zinc-blende ZnSe, substitutional fluorine on the selenium site, relaxed off-site F configuration, +1 charge state by HSE06 → on-site spring constant k_min of fluorine in the most compliant direction 1.4 eV/Å², on-site force constant of F along the intermediate principal axis 3.1 eV/Å², on-site IFC of F (stiffest axis) 7.5 eV/Å²